Simulation summary

zinc-blende gallium phosphide (space group F-43m, cubic) by PBE → computed smallest direct gap 1.903 eV; vs lab value: smallest direct gap = 2.78 eV (zincblende, 300 K)
In2SeS (space group Pmn21, orthorhombic), (100) facet, 8.2 Å film by PBEsol (remark: doubtful: it includes the strain energy of another functional's geometry) → surface energy 0.5 J/m2
Ge7Si5 (space group R3, rhombohedral), P on the Si site (site 1 of 5), 1 in 10 by PET-OMAD-S (machine-learned potential) → substitution energy 0.3 eV
Al2GaP2N (space group Imm2, orthorhombic), (100) facet, 9.0 Å film by r2SCAN (remark: doubtful: it includes the strain energy of another functional's geometry) → surface energy 1.0 J/m2
barium hydride (BaH2) (space group Pnma, orthorhombic), La on the Ba site, 1 in 8 by PBEsol → substitution energy 0.4 eV
HfSSe (space group P3m1), sheet, 4 layers by PBE+D3(BJ) (remark: doubtful) → ionization energy 5.7 eV
Pb2Mo (space group P6422, hexagonal), (0001) facet, 5.0 Å film by revPBE (remark: doubtful: it includes the strain energy of another functional's geometry) → surface energy -0.1 J/m2
Hf2ZrTiO8 (space group P-42m) by HSE06 → computed widest gap near the Fermi level 5.032 eV, computed gap between filled and empty levels 5.032 eV
AlGa2P2As (space group P3m1, trigonal), Si on the P site (next to 3 Al and 1 Ga), 1 in 8 by HSE06 → computed widest gap near the Fermi level 1.631 eV, computed gap between filled and empty levels 0.000 eV
GeSi2N4 (space group P21/m), (010) surface, 4.5 Å film by PBE0@PBE → computed smallest direct gap 2.646 eV
PbGeCSi (space group P3m1, trigonal), (11-20) facet, 7.6 Å film by LDA → electron affinity 4.7 eV
SnGeSeS, sheet by PBEsol → ionization energy 4.8 eV
MnV (space group Pm-3m, cubic), (110) facet, 8.0 Å film by PET-MAD-S 1.6 (machine-learned potential) → surface energy 3.5 J/m2
SnGeSb4Te8 (space group Cm, monoclinic), sheet, 1 layer by r2SCAN (remark: doubtful: it includes the strain energy of another functional's geometry) → formation energy -0.1 eV/atom
In6P2SbAs3 (space group Pm, monoclinic) by SevenNet-l3i5 (machine-learned potential) → volume 30 Å³/atom
MnFe2 (space group P-3m1) by PBE (remark: doubtful: it includes the strain energy of another functional's geometry) → formation energy 0.1 eV/atom